Simulation summary

Ba3Sr4Sn4 (#71) by r2SCAN → enthalpy of formation -0.74 eV per atom
Zn2In3Ga7 (#10) by r2SCAN → enthalpy of formation 0.10 eV per atom
C20H19N (#2) by r²SCAN+rVV10 → enthalpy of formation -0.03 eV per atom
Na2SrPbBr6 (#146) by r²SCAN+rVV10 → enthalpy of formation -1.73 eV per atom
La6Au2CN (#14) by r2SCAN → enthalpy of formation -0.75 eV per atom
TaNbFe2 (#225) by r2SCAN → enthalpy of formation 0.01 eV per atom
MnTeS (#156) by r²SCAN+rVV10 → enthalpy of formation -0.58 eV per atom
Ca4GaSb (#62) by r2SCAN → enthalpy of formation -0.75 eV per atom
Na5AuO3 (#12) by r2SCAN → enthalpy of formation -1.23 eV per atom
CaPt2Zn5 (#71) by r2SCAN → enthalpy of formation -0.51 eV per atom
Mg2Pd4Al3 (#12) by r2SCAN → enthalpy of formation -0.76 eV per atom
Na3In3RhO8 (#166) by r2SCAN → enthalpy of formation -1.67 eV per atom